Computed values

rutile GeO<sub>2</sub> (P4<sub>2</sub>/mnm), Co<sub>Ge</sub> center, charge -2, spin 3/2, about D2h symmetry, nucleus: O with 3 Ge at 1.87 to 1.90 Å, 4.46 Å from the atom with the most spin, mean of 8 alike
functional: r²SCAN on HSE06 geometries
remark: in a test radical the isotropic part was over 25% off the all-electron value
isotropic ¹⁷O hyperfine constant A<sub>iso</sub>: -0.73 MHz
electron–nuclear dipolar coupling constant T for ¹⁷O (A∥ = A<sub>iso</sub> + 2T): -0.24 MHz

the reaction Ni(acac)* → Ni* + acac* on Si-terminated NiSi2(111), acac: acetylacetonate
functional: harmonic transition-state theory on r²SCAN+rVV10//rev-vdW-DF2
remark: the same calculation in rev-vdW-DF2 missed its lab check on barriers
log10 k<sub>fwd</sub> (s⁻¹) at 200 °C: 10.3
log10 k<sub>fwd</sub> (s⁻¹) at 300 °C: 10.8
log10 k<sub>fwd</sub> (s⁻¹) at 400 °C: 11.2
log10(k<sub>rev</sub>/s⁻¹) at 300 °C, per site at unit coverages: 10.8